First-principles data

Ca₃NbO₆ in R3̄, #148 by r²SCAN => K_0 109 GPa
KCN (potassium cyanide) in P1, #1 by r²SCAN => K_0 17 GPa [lab value: KCN (cubic, Fm-3m): bulk modulus = 14.3 GPa (single crystal, 298 K, derived from single-crystal elastic constants)]
FeIn₂Al₂O₆N in P6₃mc, #186 by r2SCAN+U => K_0 200 GPa
SrAcFeTaO₆ in P2₁, #4 by r2SCAN+U => K_0 147 GPa